AgCr₂N (Pmmn, No. 59) by PET-OMat-S (machine-learned potential) (remark: not the ground state) → arithmetic mean of the Voigt and Reuss shear moduli 62.50 GPa, E_Hill 155.3 GPa, isotropic Poisson ratio (VRH) 0.243, polycrystalline longitudinal sound velocity 4.908 km/s, transverse elastic wave velocity in the polycrystal 2.861 km/s, Debye temperature from elastic wave velocities 409.5 K